HSE06 gives Cl substituting for B in Cr2B (I4/mcm) (1 in 8) a density of states within about 0.4 eV of the Fermi level of 0.498 states/eV per atom.
PBEsol predicts that neutral antisite palladium on the gold sublattice (PdAu) in AgAuPd2Sc4 (R-3m) (cell size N_atoms = 32) has a density of states within about 0.4 eV of the Fermi level of 0.822 states/eV per atom.
AM05 predicts that a carbon dopant on a boron site (CB) in Pt3B2 (R-3c) (1-in-16 replacement) has a density of states within about 0.4 eV of the Fermi level of 0.178 states/eV per atom.
HSE06 gives a cobalt dopant on an aluminum site (CoAl) in Al12Mo (Im-3) (dopant: Co, 8.33%) a density of states within about 0.4 eV of the Fermi level of 0.325 states/eV per atom.
r²SCAN predicts that Ga2ZnIr4Fe (P4/mmm) (remark: doubtful: the average over energy may be far from the value at the Fermi level itself, and can even change the other way) has a density of states within about 0.4 eV of the Fermi level of 0.202 states/eV per atom and a spin polarisation near the Fermi level of 13.24 %.
rVV10 gives V2ZrHfS8 (C2/m) a density of states within about 0.4 eV of the Fermi level of 0.516 states/eV per atom, a spin polarisation near the Fermi level of 79.01 %, a shear modulus (Hill average) of 26.47 GPa, a Young's modulus (Hill average) of 65.60 GPa, a largest spin moment on one atom of 1.044 μB and a Poisson's ratio (Hill average) of 0.239.
LDA predicts that a bromine dopant on a tellurium site (BrTe) in CsCl-type NpTe (1-in-16 replacement) has a density of states within about 0.4 eV of the Fermi level of 3.143 states/eV per atom, a spin polarisation near the Fermi level of 84.14 %, a net spin moment of the cell of 74.76 μB and a largest spin moment on one atom of 4.047 μB.
r²SCAN predicts that neutral antisite hafnium on the zirconium sublattice (HfZr) in Bi2GaZr3Hf3 (P-62m) (cell size N_atoms = 27) has a density of states within about 0.4 eV of the Fermi level of 0.385 states/eV per atom.
PBEsol predicts that a lanthanum dopant on a barium site (LaBa) in Au3BaSi (C2/m) (1-in-6 replacement) has a density of states within about 0.4 eV of the Fermi level of 0.439 states/eV per atom.
HSE12s predicts that the neutral zirconium self-interstitial (Zr_i) in ZrP (R3m) (cell size N_atoms = 28) has a density of states within about 0.4 eV of the Fermi level of 0.271 states/eV per atom.
HSE06 gives ordered Hf0.75Zr1.25O (Imm2) a density of states within about 0.4 eV of the Fermi level of 0.371 states/eV per atom and an energy of mixing from Zr2O and Hf2O in the P42/mnm structure of -1.065 meV/atom.
GAM predicts that HfSb2 (I4/mcm) has a density of states within about 0.4 eV of the Fermi level of 0.419 states/eV per atom.